Simulation summary

Compound & System & Functional & Remark & Reacting W-Cl distance at the transition state (shorter of two) [Å] & Reacting W-Cl distance at the transition state (longer of two) [Å] \\
\hline
clean W(110) & reaction WCl5 → WCl4* + Cl* at a full inhibitor layer of acetic acid (bound by AcOH → C2H3O2* + ½ H2; 7.4 per nm²), less one molecule per cell,, slab cell with a surface area of 1.48 nm² & r²SCAN+rVV10 & the inhibitors move aside, over an unknown barrier & 2.55 & 2.92 \\